Within DFT-PBE, a 2D form of ordered HfSe₀.₂₅S₀.₇₅Te (remark: doubtful) is found to have a WF of 4.68 eV.
The (110) surface of L10 NiCu (P4/mmm) (3.5 Å film) was studied in DFT-PBEsol, where its WF equals 5.01 eV.
Within DFT-PBE, the (001) surface of MoAlB MAB phase (Cmcm) (7.7 Å film) is found to have a WF of 4.37 eV.
The (001) surface of Cd (I4/mmm) (13.1 Å film) was studied in DFT (LDA), where its WF equals 4.19 eV. Measurements on Cd (P63/mmc) find a work function of 4.22 eV (relatively uncertain, contact potential difference).